At the a collision-limit estimate on ωB97M-V//PBE0-D3(BJ) level, the gas-phase reaction GeH3Me → GeH3 + Me (remark: not checked against measurements) shows a log10 of an upper bound on the high-pressure rate constant in s⁻¹ (200 °C) of -17.7, a log10 of an upper bound on the high-pressure rate constant in s⁻¹ (300 °C) of -11.5 and a log10 of an upper bound on the high-pressure rate constant in s⁻¹ (400 °C) of -7.1.

According to a collision-limit estimate on CCSD(T)//PBE0-D3(BJ), the gas-phase reaction SnMe3(OtBu) → SnMe2(OtBu) + Me (remark: not checked against measurements) has a log10 of an upper bound on the high-pressure rate constant in s⁻¹ (200 °C) of -13.5, a log10 of an upper bound on the high-pressure rate constant in s⁻¹ (300 °C) of -7.9 and a log10 of an upper bound on the high-pressure rate constant in s⁻¹ (400 °C) of -4.0.

At the a collision-limit estimate on CCSD(T)//PBE0-D3(BJ) level, the gas-phase reaction SnMe(NMe2)3 → SnMe(NMe2)2 + NMe2 (remark: not checked against measurements) shows a log10 of an upper bound on the high-pressure rate constant in s⁻¹ (200 °C) of -7.9, a log10 of an upper bound on the high-pressure rate constant in s⁻¹ (300 °C) of -3.0 and a log10 of an upper bound on the high-pressure rate constant in s⁻¹ (400 °C) of 0.5.

According to a collision-limit estimate on ωB97M-V//PBE0-D3(BJ), the gas-phase reaction BiMe2Et → BiMe2 + Et (remark: not checked against measurements) has a log10 of an upper bound on the high-pressure rate constant in s⁻¹ (200 °C) of -2.6, a log10 of an upper bound on the high-pressure rate constant in s⁻¹ (300 °C) of 1.2 and a log10 of an upper bound on the high-pressure rate constant in s⁻¹ (400 °C) of 3.9.

According to a collision-limit estimate on ωB97M(2)//PBE0-D3(BJ), the gas-phase reaction [Al(OiPr)3]2 → 2 Al(OiPr)3 (remark: not checked against measurements) has a log10 of an upper bound on the high-pressure rate constant in s⁻¹ (200 °C) of -10.5, a log10 of an upper bound on the high-pressure rate constant in s⁻¹ (300 °C) of -5.1 and a log10 of an upper bound on the high-pressure rate constant in s⁻¹ (400 °C) of -1.4.

At the a collision-limit estimate on CCSD(T)//PBE0-D3(BJ) level, the gas-phase reaction BCl3(PMe3) → BCl3 + PMe3 (remark: not checked against measurements) shows a log10 of an upper bound on the high-pressure rate constant in s⁻¹ (200 °C) of 5.3, a log10 of an upper bound on the high-pressure rate constant in s⁻¹ (300 °C) of 7.6 and a log10 of an upper bound on the high-pressure rate constant in s⁻¹ (400 °C) of 9.1.

According to a collision-limit estimate on r2SCAN-D4//PBE0-D3(BJ), the gas-phase reaction TaBr4 → TaBr3 + Br (remark: not checked against measurements; a ground state's spin is unsure) has a log10 of an upper bound on the high-pressure rate constant in s⁻¹ (200 °C) of -24.0, a log10 of an upper bound on the high-pressure rate constant in s⁻¹ (300 °C) of -16.8 and a log10 of an upper bound on the high-pressure rate constant in s⁻¹ (400 °C) of -11.7.

According to a collision-limit estimate on PBE0-D3(BJ), the gas-phase reaction LaPhCl2 → LaCl2 + Ph (remark: not checked against measurements) has a log10 of an upper bound on the high-pressure rate constant in s⁻¹ (200 °C) of -16.9, a log10 of an upper bound on the high-pressure rate constant in s⁻¹ (300 °C) of -10.7 and a log10 of an upper bound on the high-pressure rate constant in s⁻¹ (400 °C) of -6.3.

According to a collision-limit estimate on ωB97M(2)//PBE0-D3(BJ), the gas-phase reaction GeMe2(OH)2 → GeMe(OH)2 + Me (remark: not checked against measurements) has a log10 of an upper bound on the high-pressure rate constant in s⁻¹ (200 °C) of -19.0, a log10 of an upper bound on the high-pressure rate constant in s⁻¹ (300 °C) of -12.4 and a log10 of an upper bound on the high-pressure rate constant in s⁻¹ (400 °C) of -7.8.

According to a collision-limit estimate on ωB97M-V//PBE0-D3(BJ), the gas-phase reaction ZrF4(OMe2) → ZrF4 + Me2O (remark: not checked against measurements) has a log10 of an upper bound on the high-pressure rate constant in s⁻¹ (200 °C) of 8.1, a log10 of an upper bound on the high-pressure rate constant in s⁻¹ (300 °C) of 9.7 and a log10 of an upper bound on the high-pressure rate constant in s⁻¹ (400 °C) of 10.8.

At the a collision-limit estimate on r2SCAN-D4//PBE0-D3(BJ) level, the gas-phase reaction YCp3(OMe2) → YCp3 + Me2O (remark: not checked against measurements) shows a log10 of an upper bound on the high-pressure rate constant in s⁻¹ (200 °C) of 12.5.

At the a collision-limit estimate on ωB97M(2)//PBE0-D3(BJ) level, the gas-phase reaction IrCl(CO)2 → IrCl(CO) + CO (remark: not checked against measurements; spin-orbit coupling is treated only roughly) shows a log10 of an upper bound on the high-pressure rate constant in s⁻¹ (200 °C) of -11.9, a log10 of an upper bound on the high-pressure rate constant in s⁻¹ (300 °C) of -6.8 and a log10 of an upper bound on the high-pressure rate constant in s⁻¹ (400 °C) of -3.2.

According to a collision-limit estimate on r2SCAN-D4//PBE0-D3(BJ), the gas-phase reaction MoO(NMe2)4 → MoO(NMe2)3 + NMe2 (remark: not checked against measurements) has a log10 of an upper bound on the high-pressure rate constant in s⁻¹ (200 °C) of 3.6, a log10 of an upper bound on the high-pressure rate constant in s⁻¹ (300 °C) of 6.5 and a log10 of an upper bound on the high-pressure rate constant in s⁻¹ (400 °C) of 8.5.

According to a collision-limit estimate on CCSD(T)//PBE0-D3(BJ), the gas-phase reaction BiH2(CF3) → BiH2 + CF3 (remark: not checked against measurements) has a log10 of an upper bound on the high-pressure rate constant in s⁻¹ (200 °C) of -4.6, a log10 of an upper bound on the high-pressure rate constant in s⁻¹ (300 °C) of -0.7 and a log10 of an upper bound on the high-pressure rate constant in s⁻¹ (400 °C) of 2.0.

At the a collision-limit estimate on r2SCAN-D4//PBE0-D3(BJ) level, the gas-phase reaction BCl2(OiPr) → BCl2 + OiPr (remark: not checked against measurements) shows a log10 of an upper bound on the high-pressure rate constant in s⁻¹ (200 °C) of -39.9, a log10 of an upper bound on the high-pressure rate constant in s⁻¹ (300 °C) of -29.6 and a log10 of an upper bound on the high-pressure rate constant in s⁻¹ (400 °C) of -22.3.

According to a collision-limit estimate on ωB97M(2)//PBE0-D3(BJ), the gas-phase reaction ZnCl(OSiH3) → ZnCl + OSiH3 (remark: not checked against measurements) has a log10 of an upper bound on the high-pressure rate constant in s⁻¹ (200 °C) of -30.0, a log10 of an upper bound on the high-pressure rate constant in s⁻¹ (300 °C) of -21.6 and a log10 of an upper bound on the high-pressure rate constant in s⁻¹ (400 °C) of -15.7.

According to a collision-limit estimate on PBE0-D3(BJ), the gas-phase reaction Zr(OMe)4(PMe3) → Zr(OMe)4 + PMe3 (remark: not checked against measurements) has a log10 of an upper bound on the high-pressure rate constant in s⁻¹ (200 °C) of 12.0 and a log10 of an upper bound on the high-pressure rate constant in s⁻¹ (300 °C) of 13.0.

According to a collision-limit estimate on PBE0-D3(BJ), the gas-phase reaction Si(NMe2)3(NEtMe) → Si(NMe2)3 + NEtMe (remark: not checked against measurements) has a log10 of an upper bound on the high-pressure rate constant in s⁻¹ (200 °C) of -21.4, a log10 of an upper bound on the high-pressure rate constant in s⁻¹ (300 °C) of -14.0 and a log10 of an upper bound on the high-pressure rate constant in s⁻¹ (400 °C) of -8.8.

According to a collision-limit estimate on r2SCAN-D4//PBE0-D3(BJ), the gas-phase reaction SeCl(NMe2) → SeCl + NMe2 (remark: not checked against measurements) has a log10 of an upper bound on the high-pressure rate constant in s⁻¹ (200 °C) of -5.2, a log10 of an upper bound on the high-pressure rate constant in s⁻¹ (300 °C) of -1.1 and a log10 of an upper bound on the high-pressure rate constant in s⁻¹ (400 °C) of 1.8.

According to a collision-limit estimate on PBE0-D3(BJ), the gas-phase reaction InH2(NEtMe) → InH2 + NEtMe (remark: not checked against measurements) has a log10 of an upper bound on the high-pressure rate constant in s⁻¹ (200 °C) of -8.7, a log10 of an upper bound on the high-pressure rate constant in s⁻¹ (300 °C) of -3.9 and a log10 of an upper bound on the high-pressure rate constant in s⁻¹ (400 °C) of -0.6.

At the a collision-limit estimate on r2SCAN-D4//PBE0-D3(BJ) level, the gas-phase reaction TaI → Ta + I (remark: not checked against measurements; spin-orbit coupling is treated only roughly; a ground state's spin is unsure) shows a log10 of an upper bound on the high-pressure rate constant in s⁻¹ (200 °C) of -17.3, a log10 of an upper bound on the high-pressure rate constant in s⁻¹ (300 °C) of -11.8 and a log10 of an upper bound on the high-pressure rate constant in s⁻¹ (400 °C) of -7.9.

According to a collision-limit estimate on ωB97M-V//PBE0-D3(BJ), the gas-phase reaction [Lu(OEt)3]2 → 2 Lu(OEt)3 (remark: not checked against measurements) has a log10 of an upper bound on the high-pressure rate constant in s⁻¹ (200 °C) of -9.7, a log10 of an upper bound on the high-pressure rate constant in s⁻¹ (300 °C) of -3.8 and a log10 of an upper bound on the high-pressure rate constant in s⁻¹ (400 °C) of 0.3.

At the a collision-limit estimate on PBE0-D3(BJ) level, the gas-phase reaction MgCp(OtBu) → MgCp + OtBu (remark: not checked against measurements) shows a log10 of an upper bound on the high-pressure rate constant in s⁻¹ (200 °C) of -22.6, a log10 of an upper bound on the high-pressure rate constant in s⁻¹ (300 °C) of -15.2 and a log10 of an upper bound on the high-pressure rate constant in s⁻¹ (400 °C) of -10.1.

At the a collision-limit estimate on ωB97M(2)//PBE0-D3(BJ) level, the gas-phase reaction In(iPr-amd) → In + iPr-amd (iPr-amd: N,N'-diisopropylacetamidinato) (remark: not checked against measurements; spin-orbit coupling is treated only roughly) shows a log10 of an upper bound on the high-pressure rate constant in s⁻¹ (200 °C) of -19.3, a log10 of an upper bound on the high-pressure rate constant in s⁻¹ (300 °C) of -13.0 and a log10 of an upper bound on the high-pressure rate constant in s⁻¹ (400 °C) of -8.6.